DFT results

an O vacancy holding one H in amorphous In-Ga-Zn oxide (In:Ga:Zn = 3:1:2), mean over 3 sites with 3 In + 1 Zn around the site by HSE06 (remark: a learned potential made the glass; not checked against measurements; in r2SCAN it would probably ionise first at some sites) => lowest single-hop barrier from metal-bound H to hydroxyl, charge state +1 1.62 eV
4H-SiC, copper substitutional on silicon, on the hexagonal site of Si, net spin 2 μB at charge +1 and 3 μB at charge 0 by DD-r2SCAN (remark: the spin is unsure; such barriers missed their lab check, and real ones can be far lower) => hole capture barrier Eb (classical, CCD, initial charge state q = 0) 0.00 eV, Marcus activation energy for hole capture by the defect in charge state 0 0.00 eV
otherwise H-passivated Si(001)-2×1 surface, reaction AsH2C(CH3)3(g) → AsHC(CH3)3* + H* (dissociative adsorption; AsHC(CH3)3 goes to the Si atom and H to the Ge atom) at the two atoms of one dimer (bare Si and bare Ge), 2.36 nm² cell by RPBE//r2SCAN+rVV10 (remark: not checked against measurements) => E_ads of the unreacted molecule (negative = bound) -0.43 eV, E_rxn (product vs. separated reactants) -1.15 eV
second transition structure along the aqueous pathway for H3PO4-facilitated Si–N scission by water in SiCN modeled as a Si(CH3)2(NH2)-NHSiH3 cluster, 3 further explicit waters, etchant at 1 mol/L, associative path; at this point: 2 H transfers by ωB97M-V/SMD//B3LYP-D4 => WBI of the Si–N bond to the leaving group 0.66, IAO charge on the central Si atom 1.57 e, IAO charge on the leaving N -1.02 e
NH2- and NH-covered beta-phase Si3N4(10-10) (4.5 and 4.5 per nm², respectively), C atom (in C3H9Si; bonded to 3 H and Si; one of 3 alike) of the adsorbed product of the step N-H* + SiMe3(NMe2) → N-SiMe3* + HNMe2, coverage 0.76 per nm² by r2SCAN ΔSCF on r2SCAN+rVV10 geometries (remark: not checked against measurements; the product may have lower forms) => XPS chemical shift of C 1s with respect to C bonded to 3 H and one Si in gaseous (dimethylamino)trimethylsilane -1.07 eV, C 1s BE shift (initial-state only, vs. C bound to 3 H and Si in TMSDMA gas) -0.01 eV, relaxation contribution to the C 1s XPS chemical shift (referenced to C with 3 H and one Si as bonded neighbors in TMSDMA vapor) -1.06 eV
the aqueous cleavage of the Al-O bond of Al(OH)2(H2O)-OAl(OH)2(H2O) (a cluster model of Al2O3) by H2PO4⁻, 3 further explicit waters, etchant at 1 mol/L, an alternative to the lowest path found, a path on which the metal first binds the new group by r2SCAN-D4/SMD//B3LYP-D4 (remark: this method missed its lab check; the metal has fewer neighbors than in many solids, so may react far more easily than its film; the metal may hold too few waters; ωB97M-V's barriers on metals are below measured ones; forms with a further bridge, which can be much lower, were left out) => overall free-energy barrier ΔG‡ (25 °C, largest climb from the reactants or any earlier minimum) 38.5 kJ/mol
aqueous Si-N acid hydrolysis of Si(NH2)F2-N(SiH3)2 (SiN cluster model) with H3O⁺, 3 further explicit waters, etchant at 1 mol/L, associative path by LC-ωPBE-D3(BJ)/SMD//B3LYP-D4 (remark: this method missed its lab check; ωB97M-V's Si-N barriers are far below those from measured etch rates) => overall free-energy barrier ΔG‡ (25 °C, largest climb from the reactants or any earlier minimum) 38.6 kJ/mol, lg(k/s⁻¹) per bond from Eyring theory at 25 °C and c(etchant) = 1 mol/L 6.0
the gas-phase dissociation COF2 → FCO + F by r2SCAN-D4//ωB97X-D3(BJ) (remark: not checked against measurements) => BDE(0 K) 5.15 eV
Mo(110) (clean surface), surface Mo atom (bonded to 10 Mo, and to O of the adsorbate; 0.1 Å above the adsorbate-free surface's top heavy atom) beside intact adsorbed H2O, coverage 0.89 per nm² by r2SCAN on r2SCAN+rVV10 geometries (remark: at best metastable, as a reacted form is lower) => Bader charge on Mo in the ground state 0.17 e, net Bader charge of the core-ionized molybdenum atom, core-hole charge included -0.26 e
the aqueous equilibrium [Sb(OH)3] + C6H6O2 ⇌ [Sb(C6H4O2)(OH)(H2O)] + H2O, ligand, in any protonation state: catecholate by ωB97M-V/C-PCM//B3LYP-D4 with no outer waters (remark: not checked against measurements, and ωB97M-V/SMD's mean absolute error on binding constants is 8.1 log units) => decadic logarithm of Keq at 25 °C 2.0
unmodified cobalt (0001), ordered monolayer of the carboxylic acid C9H18O2 (R-COOH → RCOO* + ½ H2, R = octyl), 4.76 molecules per nm², 1 per cell by rev-vdW-DF2 (remark: not checked against measurements) => energy change per molecule on reaction of the gas with the uncoated surface (negative if energy is released) -1.64 eV, reaction energy per unit area relative to the uncoated surface and gas-phase molecules (negative = favorable) -7.8 eV/nm², Φ_bare 5.23 eV
Al–O bond rupture upon HF2⁻ attack on the Al-silicate model compound Al(OH)2(H2O)-OSi(OH)3 in aqueous media, 3 further explicit waters, etchant at 1 mol/L, a path on which the metal first binds the new group by PBE0-D3(BJ)/SMD//B3LYP-D4 (remark: this method missed its lab check; includes the metal's uptake of water; the metal may hold too few waters; forms with a further bridge, which can be much lower, were left out) => G(INT3) − G(separated reactants) at 25 °C with the bond intact and a new non-water group bound to the metal -44.1 kJ/mol, Gibbs free energy of the product complex relative to the separated reactants at 25 °C -66.8 kJ/mol
ZnO (zinc oxide) (P6_3mc), substitutional Fe on the Zn site at the (11-20) prismatic stacking fault, with a shift of 1/2[1-101], charge +1 by r2SCAN => μ(Fe) at the nearest site to the fault plane 4.01 μ_B, magnetic moment of the iron atom at a site remote from the fault plane 4.02 μ_B
a-InGaO (In:Ga = 2:1), O atom (bonded to 2 In and 1 Ga; 3.28 Å from the defect) at an O vacancy (charge 0; the missing O was bonded to 1 In and 2 Ga; nearest metals In at 1.7 Å, Ga at 1.8 Å, Ga at 2.5 Å, Ga at 3.3 Å and In at 3.4 Å) by LAK on r2SCAN geometries (remark: such values missed their lab check; a learned potential made the glass; includes a lasting rearrangement of the glass) => C_Q(¹⁷O) 5.69 MHz
α-cristobalite SiO2(101) surface with 4.9 single silanol groups per nm², C atom (in C2F4; bonded to 2 F and C, and to Si of the surface) of reacted C2F4 (turned into C2HF4O (with OH from the slab, on Si)), coverage 0.61 per nm² by r2SCAN ΔSCF on r2SCAN+rVV10 geometries (remark: its lab check passed, but had no case like this; other products may be lower) => binding energy Eb of the carbon 1s level with respect to the vacuum level of the surface without adsorbates (calibrated to one measured line) 294.80 eV
gaseous CuF(OH)⁺, triplet, cation of: fluoro(hydroxo)copper by r2SCAN-D4//ωB97X-D3(BJ) (remark: the singlet is spin-contaminated, so the true gap is probably about twice this; a ground state's spin is unsure) => singlet–triplet splitting ΔEST (singlet minus triplet, no ZPE) 0.11 eV
free-standing θ-Al2O3(001) slab (C2/m) with 6 cation layers, indexed on a 11.8 × 2.9 × 5.6 Å cell, 2×1 cell, with 1 × (O replaced by 2 F) on each face per 34 Å² cell by r2SCAN+rVV10 (remark: not checked against measurements) => mean bond distance from surface F to its 2 nearest-neighbor cations 1.84 angstrom, average Bader charge of surface F_2c -0.88 e, mean bond distance from surface O to its 2 nearest-neighbor cations 1.75 angstrom, average Bader charge of surface O_2c -1.60 e, mean bond distance from surface O to its 3 nearest-neighbor cations 1.83 angstrom, average Bader charge of surface O_3c -1.66 e
reaction Al(N(CH3)2)(CH3)* → Al(N(CH3)2)* + CH3* on W(110) by rev-vdW-DF2 => d(Al–C) at the transition state for the bond being cleaved 2.53 angstrom, ν‡ (magnitude of the imaginary frequency, fixed slab) 176 cm-1, net atomic Bader charges summed over the adsorbate in the transition state -0.03 e, E_ZPE(TS) − E_ZPE(IS) -0.04 eV
gas-phase reaction ZrCl3(Me-amd) → ZrCl3 + Me-amd, Me-amd: N,N'-dimethylacetamidinato by PBE0-D3(BJ) => min. d(Zr-N) to the dissociating ligand, reactant structure 2.172 angstrom, d_max(Zr-N) to the leaving ligand in the reactant 2.193 angstrom, total Wiberg-Mayer bond order to the leaving ligand 1.15, atoms-in-molecules (AIM) charge on the leaving ligand in the reactant -0.52 e, electronic bond dissociation energy without fragment relaxation 528 kJ/mol
non-crystalline HfO2 with 6.7 surface OH groups per square nanometer, reaction [CH3S]* + Hf(NMe2)4 → NMe2* + [CH3S]Hf(NMe2)3 (Hf(NMe2)4 = tetrakis(dimethylamido)hafnium) at a full inhibitor layer of methanethiol (bound by MeSH + OH* → CH3S* + H2O; 3.3 per nm²), 1.19 nm² cell by optB88-vdW//r2SCAN+rVV10 (remark: not checked against measurements; from a constrained structure, not a true saddle; one patch of a glass that a learned potential made; the products lie above the transition state) => transition-state level, with the zero of energy at the separated reactants -0.58 eV
amorphous mixed oxide of indium, gallium and zinc in the atomic proportions 5:1:6, O atom (bonded to 2 In, 1 Ga and 1 Zn; 2.48 Å from the defect) at interstitial H (charge +1; as a hydroxyl; nearest metals Zn at 2.2 Å, Zn at 2.5 Å, In at 2.6 Å, In at 2.7 Å and Ga at 2.9 Å) by r2SCAN (remark: not checked against measurements; a learned potential made the glass; without the cell's charged background, about 0.2 eV higher per unit of positive charge; with the core hole its sign may differ) => O 1s binding energy shift in the initial-state approximation, relative to the O mean in the pristine film 0.39 eV, ΔEB(O 1s, initial state) with respect to the same site in the defect-free cell 0.14 eV
rock-salt Al0.67Sc0.33N with 6.25% of the cations replaced by Be and 2.08% of the N atoms removed for charge neutrality, stress-free, one quasi-random Al29Sc16Be3N47 cell by r2SCAN+rVV10 (remark: not checked against measurements) => unit-cell parameter a 4.215 angstrom
gaseous SeOF2, name: difluorooxoselenium by B2GP-PLYP-D3(BJ)//ωB97X-D3(BJ) => adiabatic electron affinity (AEA) 1.99 eV
heterogeneous reaction Co(CO)4(gas) + Si2H6(gas) → CoSi2(solid) + 4 CO(gas) + 3 H2(gas) by RPBE//rev-vdW-DF2 (remark: this method missed its lab check, putting depositions too far uphill) => E_elec(products) − E_elec(reactants) 0.82 eV, reaction free energy ΔG(T = 200 °C, pi = 1 bar for each gas) -2.23 eV, reaction free energy ΔG(T = 300 °C, pi = 1 bar for each gas) -2.80 eV, reaction free energy ΔG(T = 400 °C, pi = 1 bar for each gas) -3.37 eV